DFT results

According to r2SCAN on HSE06 geometries, the point defect Ru_{Zr} in monoclinic zirconia (charge +1, spin 3/2, about C1 symmetry, nucleus: Zr with 7 O at 2.05 to 2.33 Å, 3.37 Å from the atom with the most spin) (remark: hardly checked against measurements for such a metal; the isotropic part lacks core polarization; in a test radical the isotropic part was over 25% off the all-electron value) has a ⁹¹Zr anisotropic hyperfine coupling constant b (A∥ = a + 2b) of -0.65 MHz.

At the r2SCAN on HSE06 geometries level, the Sc_{Hf}-F_{O} complex in HZO in Pc, no. 7 (polar orthorhombic phase, Hf and Zr in alternate (001) planes, charge -1, spin 1/2, on the O site with 2 Hf and 1 Zr at a mean 2.11 Å, about C1 symmetry, nucleus: Zr with 7 O at 2.02 to 2.30 Å, 3.52 Å from the atom with the most spin) (remark: hardly checked against measurements for such a metal; the orbital term is left out, and may be large; the isotropic part lacks core polarization; in a test radical the isotropic part was over 25% off the all-electron value) shows a ⁹¹Zr anisotropic hyperfine coupling constant b (A∥ = a + 2b) of 0.50 MHz.

According to DD-PBE0 on HSE06 geometries, the point defect N_{O} in zircon-type ZrSiO4 (charge +2, spin 1/2, about C1 symmetry, nucleus: Zr with 8 O at 2.04 to 2.53 Å, 3.43 Å from the atom with the most spin) (remark: a lower, rearranged state exists; the isotropic part lacks core polarization) has a ⁹¹Zr anisotropic hyperfine coupling constant b (A∥ = a + 2b) of -1.13 MHz.